ordered Sc0.5In0.5N in C2/m, (100) surface plane, slab thickness = 6.8 Å by LDA → IP 4.35 eV
Bi2Se3, sheet by HSE06+D3(BJ) → IP 6.37 eV
AlTaO4 (aluminium tantalate) in C2/m, (001) surface plane, slab thickness = 18.4 Å by HSE03 → IP 7.78 eV
ordered In0.8Al0.2P in Imm2, (100) surface plane, slab thickness = 6.2 Å by PBE+D3 → IP 5.28 eV
ordered Na0.5Li0.5AlS2 in P3m1, (11-20) surface plane, slab thickness = 7.7 Å by GGA-PBE → IP 5.83 eV
CuPt-ordered GaP0.5As0.5, (11-20) surface plane, slab thickness = 6.0 Å by RPBE → IP 5.00 eV
PdHfO3 in R-3, (11-20) surface plane, slab thickness = 11.0 Å by r²SCAN (remark: doubtful: the cells may differ in a second way, such as a distortion that only some of them made, so their differences needn't come from the stated change) → IP 6.08 eV
Si2GeSn in P3m1, (11-20) surface, 10.3 Å film, hydrogen-capped by GGA-PBEsol → IP 4.56 eV
Y2Sc3N5 in C2/m, (100) surface plane, slab thickness = 9.5 Å by LDA → IP 2.92 eV
ordered AlSe0.5S0.5 in P63mc, isolated sheet, layer count 1 by PBE+D3(BJ) → IP 6.05 eV
ordered Hf0.5Zr0.5O2 in P21/m, (010) surface plane, slab thickness = 3.6 Å by GGA-PBEsol → IP 6.12 eV
BP (boron phosphide), isolated sheet by LDA → IP 5.26 eV